* interstitial H near SiO2 on the (0001) and (000-1) faces of 4H-SiC, 1.2 Å into the amorphous SiO2 from interface 1, the Si face, (0001), of 4H-SiC against SiO2, bonded to 1 C at charge +2, bonded to 1 Si at charge -1: r2SCAN meta-GGA (remark: one site in one model; shallow levels aren't counted; includes a wider rearrangement of the stack) stable charge with the Fermi level at the VBM of 4H-SiC 1 e, stable charge with the Fermi level at the CBM of 4H-SiC -1 e
* near-interface hydrogen interstitial in Al2O3/4H-SiC(0001), 5.2 Å into the 4H-SiC from interface 1, the Si face, (0001), of 4H-SiC against Al2O3, bonded to 1 C + 1 Si at charge +1, bonded to 4 Si at charge -1: HSE06 hybrid DFT (remark: one site in one model; shallow levels aren't counted) stable charge with the Fermi level at the VBM of 4H-SiC 1 e, stable charge with the Fermi level at the CBM of 4H-SiC -1 e